LAK on r2SCAN geometries predicts that an O atom (neighbours Ga at 1.83 Å (which has 4 O), In at 2.11 Å (5 O), In at 2.13 Å (4 O); 2.59 Å from the defect) at an O vacancy holding one H (charge +1; as H on metal; the missing O was bonded to 3 In; nearest metals In at 2.0 Å, In at 2.1 Å, In at 2.4 Å, Ga at 3.1 Å and Zn at 3.3 Å) in In-Ga-Zn oxide (amorphous, 2:3:1 metal atomic ratio) (remark: such values missed their lab check; a learned potential made the glass) has a ¹⁷O quadrupolar coupling constant C_Q of 4.82 MHz and an electric-field-gradient (EFG) asymmetry η of 0.60. HSE06 predicts that an O vacancy near the interface of orthorhombic Hf0.5Zr0.5O2(100) on amorphous Al2O3 (2.8 Å into the orthorhombic Hf0.5Zr0.5O2 from interface 2, at a site bonded to 2 Hf + 2 Zr) (remark: one site in one model) has a net spin moment of the cell at charge +1 of 1 Bohr magnetons, a shortest interatomic distance across the vacant site, Hf-Zr, for charge state q = +1 of 3.56 Å and a largest local magnetic moment by Hirshfeld analysis, on Zr, charge state +1 of 0.32 Bohr magnetons. binary-encounter-Bethe (BEB) theory on Hartree-Fock orbitals with an ωB97M-V threshold gives gaseous CoS (name: cobalt monosulfide) (remark: not checked against measurements) a maximum total electron-impact ionization cross section of 7.72 Å². PBEsol on HSE06 geometries gives the Cd-B pair (Cd<sub>Ga</sub>–B<sub>Ga</sub>) in wurtzite GaN (charge 0, spin 1/2, about C1 symmetry, nucleus: Ga with 4 N at 1.93 to 2.00 Å, 4.39 Å from the atom with the most spin) (remark: the isotropic part lacks core polarization) a ⁶⁹Ga isotropic hyperfine coupling of 6.87 MHz and a b(⁶⁹Ga) (axial hf term, A∥ = a + 2b) of 5.29 MHz. optB88-vdW//rev-vdW-DF2 gives the dissociation of adsorbed H<sub>2</sub>O<sub>2</sub> into adsorbed OOH and H on the Rh(111) surface precovered with 1.9 MeCp ligands per nm² (surface cell area 1.57 nm²) (remark: the same calculation in rev-vdW-DF2 missed its lab check on clean surfaces' barriers) an E<sub>a</sub> from the adsorbed reactant of 0.50 eV. BEEF-vdW on rev-vdW-DF2 geometries gives an ordered monolayer of the thiol C8H18S (R-SH → RS* + H*, R = octyl, H* on a surface anion) on clean α-Al<sub>2</sub>O<sub>3</sub>(1-102) surface (remark: this kind of calculation missed its lab check) an energetically most favourable coverage on a per-molecule basis, of 2.74 and 4.11 of 2.74 molecules/nm². r2SCAN+rVV10 on rev-vdW-DF2 geometries gives an ordered monolayer of the sulfonic acid C8H18O3S (R-SO3H → RSO3* + H*, R = octyl, H* on a surface anion) on bare β-Ga2O3(010) (4.37 molecules per nm², 3 per cell) (remark: not checked against measurements; the uncoated surface has a lower, rebuilt form) a monolayer formation energy per molecule from the uncoated substrate and the vapor (negative values favorable) of -3.63 eV. r2SCAN+rVV10 predicts that N* on clean ZrN(100) (areal density of adsorbates: 0.73 nm⁻²) has a deformation energy of the substrate of 2.04 eV, an interaction energy between the deformed adsorbate and the deformed surface of -6.58 eV, an E<sub>ads</sub>,nl (nonlocal dispersion part of the adsorption energy) of -0.04 eV, a change in zero-point energy upon adsorption of 0.09 eV and a harmonic wavenumber of the highest-frequency adsorbate mode of 608 cm⁻¹. RPBE on rescaled r2SCAN geometries predicts that a freestanding 3.08-nm-thick (100)-oriented thin film of cubic TaN in No. 225 (number of atomic layers: 14, T: 300 K, transport axis: [001]) (remark: not checked against measurements; partly reconstructed from the ideal cut) has a ballistic Landauer conductance per width of 50.9 G₀/nm, an area-normalized ballistic conductance of 1.27 ×10¹⁵ S/m², a (G<sub>bal</sub>/A)/(G<sub>bal</sub>/A)_bulk of 0.874 and a σ/σ<sub>bulk</sub> in the constant relaxation time approximation with τ = τ<sub>bulk</sub> of 0.765. optB88-vdW//rev-vdW-DF2 gives the reaction SiHCl3* → SiHCl2* + Cl* on Ni-terminated δ-Ni2Si(100) (axes b < a < c) precovered with 5.7 Cl per nm² (surface cell area 1.05 nm²) (remark: the same calculation in rev-vdW-DF2 missed its lab check on clean surfaces' barriers; the layer rearranges into a higher form than its reference, and a lower one may exist; the barrier may be too high, as the path starts above the reactants' lowest state) a reverse activation barrier from the separately adsorbed products of 1.19 eV. HSE06 ΔSCF on r2SCAN+rVV10 geometries predicts that a Cl atom (in Cl2P; bonded to P, and to Zr of the surface; one of 2 alike) of reacted PCl3 (split into Cl2P (on O and Zr) and Cl (on Zr)) on bare monoclinic ZrO2(-111) (coverage 0.75 per nm²) (remark: its lab check passed, but had no case like this; other products may be lower) has a Cl 2p3/2 core ionization energy (relative to the vacuum level of the surface with no adsorbate, calibrated using one experimental peak) of 204.73 eV. r2SCAN ΔSCF on HSE06 geometries gives an O atom (bonded to 1 Ga at 1.84 Å and 3 Zn at 2.01 to 2.13 Å; 3.0 Å from the defect's centre; 4.0 Å into the amorphous InGaZn4O7 from the interface) at an O vacancy with added 2 F (charge 0; 1.3 Å into the amorphous InGaZn4O7 from the interface) in a stack of amorphous HfO2 on amorphous InGaZn4O7 (remark: atoms' shifts narrowly missed their lab check; one small model of the interface) a ΔBE (O 1s, same atom, with defect minus without) of -0.37 eV. r2SCAN+rVV10 gives one Cs atom on free-standing monolayer 1H-MoS<sub>2</sub> with O substituting both S atoms of one column (at the highest point of the minimum-energy path through the sheet) a perpendicular distance from the mid-plane of the sheet of 0.00 Å, a Q<sub>B</sub>(Cs) of 0.70 e, a Hirshfeld moment on Cs of 0.07 Bohr magnetons, a total magnetisation of 1 Bohr magnetons, a d<sub>min</sub>(Cs–O) of 2.40 Å and a d<sub>min</sub>(Cs–Mo) of 2.45 Å. rev-vdW-DF2//r2SCAN+rVV10 predicts that the reaction O-Ta(NtBu)(NEt2)2* + H2O → O-Ta(NtBu)(NEt2)(OH)* + HNEt2 (co-reactant's ligand exchange; following O-H* + Ta(NtBu)(NEt2)3 → O-Ta(NtBu)(NEt2)2* + HNEt2; the grafted Ta is bonded to two O of the surface) on hydroxylated m-HfO<sub>2</sub>(-111) (2.3 terminal OH nm⁻², 2.3 bridging OH nm⁻²) (1.31 nm² surface cell) (remark: r2SCAN+rVV10 missed its lab check on barriers; a higher saddle may lie on the way; the barrier may be largely the molecule's release from another site) has an energy barrier measured from the adsorbed state of 0.96 eV, a transition state energy with respect to the isolated reactants of -0.13 eV and a reverse activation energy from an intermediate of 0.95 eV. B3LYP-D4/C-PCM gives the reaction of the F⁻ anion with the silicon nitride model compound SiF3-NHSi(OH)3 to break the Si–N bond under aqueous conditions (3 additional explicit water molecules, 1 M etchant, associative mechanism) (remark: this method missed its lab check; ωB97M-V's Si-N barriers are far below those from measured etch rates) a Gibbs free energy at 25 °C of the upper point relative to the lower point (points taken from the ωB97M-V barrier) of 54.0 kJ mol⁻¹. r2SCAN-D4//ωB97X-D3(BJ) predicts that the gas-phase dissociative ionization e⁻ + Ti(SiMe3)(OMe)3 → Ti(SiMe3)(OMe)2 + OCH3⁺ (rearranged) + 2 e⁻ (remark: not checked against measurements) has a thermochemical threshold at 0 K of 11.97 eV. LAK on r2SCAN geometries predicts that a Ga atom (bonded to 4 O; 2.29 Å from the defect) at interstitial H (charge +1; as a hydroxyl; nearest metals Ga at 2.3 Å, Ga at 2.4 Å, Zn at 2.5 Å, Zn at 2.6 Å and Ga at 3.1 Å) in amorphous In-Ga-Zn oxide (In:Ga:Zn = 1:4:1) (remark: such values missed their lab check; a learned potential made the glass; the sign means little, as η is near 1) has a ⁷¹Ga C_Q of 10.9 MHz. rev-vdW-DF2 gives the reaction Al(EtCp)* → Al* + (EtCp)* on Al-terminated NiAl(100) (remark: the barrier may be far too high, as the path may not begin at the reactant's lowest pose) a TS Al···C distance (bond cleavage) of 2.21 Å, an absolute value of the transition-state imaginary frequency, frozen slab of 34 cm⁻¹ and a zero-point vibrational energy correction to the forward reaction barrier of 0.04 eV. r2SCAN+rVV10 gives the reaction O-Co(C5H5)* + MeOH → O-Co(OMe)* + CpH (co-reactant's ligand exchange; following O-H* + CoCp2 → O-Co(C5H5)* + CpH; the grafted Co is bonded to one O and one OH of the surface) on α-cristobalite SiO2(101) with 4.9 single silanols per nm² (1.63 nm² cell) (remark: the reference surface isn't in its lowest form; the reference surface relaxed to a lower form) a new Co-O bond length in the product of 1.80 Å. DD-PBE0 on HSE06 geometries gives the Hf-C pair (Hf<sub>Al</sub>–C<sub>N</sub>) in w-AlN (charge -1, spin 1/2, about Cs symmetry, nucleus: Al with 4 N at 1.85 to 1.90 Å, 5.32 Å from the atom with the most spin, mean of 2 alike) (remark: the sign means little, as η is near 1) a quadrupole coupling constant C<sub>Q</sub>(²⁷Al) of 3.01 MHz. B2GP-PLYP-D3(BJ)//ωB97X-D3(BJ) predicts that the gas-phase dissociation Hf(iPr)(NMe2)3 → Hf(NMe2)3 + iPr (remark: not checked against measurements) has a 0 K bond dissociation energy of 3.08 eV. r2SCAN+rVV10 gives the reaction Ge2H5* → GeH2* + GeH3* (decomposition of an adsorbed fragment; the group's GeH3 moves to a surface Si atom that is bonded to its site, and its Ge atom bonds to a surface Si atom that is bonded to its site) at neighbouring atoms of two dimers in one row (Si-Ge2H5 and Si-H) on otherwise clean Si(001)-(2×1) surface (2.36 nm² surface cell) (remark: a state with two lone dangling bonds may have a lower, spin-polarized form; other bonds change too; the reference surface relaxed to a lower form) a ZPE contribution to the reaction energy ΔE of 0.03 eV. r2SCAN ΔSCF on r2SCAN+rVV10 geometries predicts that a C atom (bonded to H, O and 2 C) of intact adsorbed AlMe2(OiPr) on clean NiSi(010) slab (Miller indices referred to the Pnma cell with b shortest) (adsorbed at an areal density of 0.44/nm²) (remark: not checked against measurements; the thin slab distorts; the surface is metastable, as it has a lower form; at best metastable, as a reacted form is lower) has a core-level C 1s binding-energy shift (relative to C bonded to H, O and 2 C in gaseous AlMe2(OiPr), after adding the adsorbate-free surface's work function) of -0.47 eV, an initial-state part of the C 1s shift (relative to C bonded to H, O and 2 C in gaseous AlMe2(OiPr), after adding the adsorbate-free surface's work function) of 1.62 eV and a final-state (screening) part of the C 1s shift (relative to C bonded to H, O and 2 C in gaseous AlMe2(OiPr), after adding the adsorbate-free surface's work function) of -2.09 eV. ωB97M-V/SMD//B3LYP-D4 gives the second intermediate in the aqueous cleavage of the Ge-O bond of Ge(OH)<sub>3</sub>-OGe(OH)<sub>3</sub> (a cluster model of GeO<sub>2</sub>) by acid hydrolysis with H<sub>3</sub>O⁺ (1 further explicit water, etchant at 1 mol/L, associative path; at this point: adduct) a Ge–O(leaving group) Wiberg bond index of 0.46, an IAO net charge q(Ge) of the central atom of 1.77 e and an intrinsic atomic orbital (IAO) charge of the departing oxygen of -0.79 e.